* methylated amorphous SiO2 with 2.8 × 10¹⁴ Si-CH3/cm² and 1.4 × 10¹⁴ OH/cm² (SiOCH model), (tert-butylimido)tris(dimethylamido)tantalum adsorbed on a full inhibitor layer of (dimethylamino)trimethylsilane (bound by SiMe3(NMe2) + H* → SiC3H9* + C2H7N; 0.7 per nm²), supercell area 1.45 nm², p_gas = 10 Pa: transition-state theory on r2SCAN+rVV10 (remark: not checked against measurements; one patch of a glass that a learned potential made; the slab may have a lower form; with estimated vibrations) log10 of the equilibrium fractional coverage by the intact molecule, ignoring reactions (250 °C) -7.8
* reaction SiI* + H* → HI* + Si* on Si-terminated TiSi(210) (axes b < c < a): rev-vdW-DF2 (remark: this method missed its lab check; the saddle is only one stage's, and another may be higher; DFT didn't follow the whole path) activation barrier from the separately adsorbed reactants 1.74 eV
* bulk InAs (F-43m) in which 3.12% of the indium sites are occupied by boron (impurity density 5.6×10²⁰ cm⁻³), neutral dopant repeated periodically, cell clamped at the dopant-free r2SCAN+rVV10 lattice, SO coupling ignored: LAK on r2SCAN geometries (remark: not checked against measurements) band velocity relative to the undoped band's (corrected for the array's band folding, conduction band, at the level that one electron per dopant would reach) 0.93, spectral weight kept by the unfolded band (conduction band, at the level that one electron per dopant would reach) 73 %, share of the band on B (conduction band, at the level that one electron per dopant would reach) 2.1 %, share of the band on the replaced atom before doping (conduction band, at the level that one electron per dopant would reach) 1.9 %
* amorphous carbon-doped silicon oxide (SiCOH) with a methyl/Si molar ratio of unity (represented by Si22C22O33H66), reaction Si-CH3 + H2O → Si-OH + CH4 of one molecule with one Si-CH3 bond, mean of representative bonds, n = 3: PBE0-D3(BJ) on r2SCAN+rVV10 geometries (remark: barely checked against measurements; the glass is a bond-switching model; probably about 0.2 eV too low, to judge by coupled cluster on molecules) transition-state energy (relative to the free gas and the empty glass) 1.94 eV, activation barrier (from the molecule's lowest state beside the bond) 2.20 eV
* polar orthorhombic (Pca21) Hf0.5Zr0.5O2 with Gd on 6.25% of the cation sites and compensating vacancies on 1.56% of the O sites, (001) film at -3% biaxial strain, one quasi-random Hf15Zr15Gd2O63 cell, single domain, axis 1 the long one and 3 along the polarization as counted from fluorite: r2SCAN+rVV10 (remark: not checked against measurements) elastic constant C44 90 GPa, elastic constant C55 95 GPa, elastic constant C66 141 GPa
* amorphous Ga2O3, Ga atom (with a share of the trapped electrons; neighbours O at 1.87, 1.91 and 1.95 Å; nearest metal Ga at 2.52 Å; 1.26 Å from the defect) at an O vacancy (charge 0; the missing O was bonded to 3 Ga; nearest metals Ga at 1.3 Å, Ga at 1.7 Å, Ga at 2.4 Å, Ga at 3.3 Å and Ga at 3.7 Å): LAK ΔSCF on r2SCAN geometries (remark: not checked against measurements; a learned potential made the glass) core-level Ga 2p binding-energy shift (relative to its element's mean in the defect-free film) -0.29 eV
* isolated Cd⁰–Cs⁰ atom pair, lowest state found, impact parameter b = 0, vs. Ecm: scalar-relativistic MP2 (remark: not checked against measurements) distance of closest approach (at 1 eV) 2.834 Å, distance of closest approach (at 3 eV) 2.401 Å, distance of closest approach (at 10 eV) 1.943 Å, distance of closest approach (at 30 eV) 1.593 Å, distance of closest approach (at 100 eV) 1.262 Å, distance of closest approach (at 300 eV) 1.003 Å
* decomposition of the BCl adsorbate to B and Cl adatoms on ruthenium (0001): r2SCAN+rVV10//rev-vdW-DF2 (remark: the same calculation in rev-vdW-DF2 missed its lab check) activation barrier from the adsorbed reactant 0.53 eV